{"formula": "B2 YRh", "case": "at a pressure of 8 GPa", "xc": "revPBE", "remark": "doubtful", "density of states within about 0.2 eV of the Fermi level [states/eV per atom]": 0.512, "mean Fermi velocity [10⁵ m/s]": 4.975}
{"formula": "α-Sn", "sg": "Fd-3m", "xc": "r2SCAN", "remark": "doubtful", "density of states within about 0.2 eV of the Fermi level [states/eV per atom]": 0.030}
{"formula": "VReS4", "sg": "P-6m2", "case": "-1.5% biaxial strain in the (0001) plane", "xc": "PBE", "density of states within about 0.2 eV of the Fermi level [states/eV per atom]": 0.790}
{"formula": "Ti4H5", "sg": "P-42m", "case": "under biaxial strain of +3% in the (001) plane, other dimensions fixed", "xc": "PBEsol", "density of states within about 0.2 eV of the Fermi level [states/eV per atom]": 0.602, "energy relative to the unstrained cell [meV/atom]": 12.95, "mean in-plane stress, positive in tension [GPa]": 7.573}
{"formula": "CuO", "sg": "P42/mmc", "case": "lattice fixed to that of AgO", "xc": "PBEsol", "density of states within about 0.2 eV of the Fermi level [states/eV per atom]": 0.624, "mean Fermi velocity [10⁵ m/s]": 2.746}
{"formula": "Si2CGe", "sg": "Pmn21", "case": "(001) biaxial strain, ε = +0.75%", "xc": "GFN1-xTB (tight binding)", "remark": "doubtful: it relaxed to a cell whose proportions differ from the given one's by over 8%", "density of states within about 0.2 eV of the Fermi level [states/eV per atom]": 0.063, "energy relative to the unstrained cell [meV/atom]": 1.510, "mean in-plane stress, positive in tension [GPa]": 2.027}
{"formula": "TiNbC2", "sg": "P4/mmm", "case": "at a pressure of 1.5 GPa", "xc": "LDA", "density of states within about 0.2 eV of the Fermi level [states/eV per atom]": 0.325, "mean Fermi velocity [10⁵ m/s]": 6.184}
{"formula": "Mo2GaC", "sg": "P63/mmc", "case": "lattice fixed to that of Nb2GaC", "xc": "PBEsol", "density of states within about 0.2 eV of the Fermi level [states/eV per atom]": 0.637}
{"formula": "Hf2ZrC3", "sg": "I4/mmm", "xc": "r2SCAN", "density of states within about 0.2 eV of the Fermi level [states/eV per atom]": 0.118}
{"formula": "AuIn2", "sg": "Fm-3m", "xc": "LAK", "density of states within about 0.2 eV of the Fermi level [states/eV per atom]": 0.353, "mean Fermi velocity [10⁵ m/s]": 11.64}
{"formula": "ZnSnSe2", "sg": "Imma", "xc": "optB88-vdW", "density of states within about 0.2 eV of the Fermi level [states/eV per atom]": 0.188}
{"formula": "epsilon-Fe", "case": "(0001) biaxial strain, ε = +0.5%", "xc": "PBE", "density of states within about 0.2 eV of the Fermi level [states/eV per atom]": 1.193, "mean Fermi velocity [10⁵ m/s]": 3.744}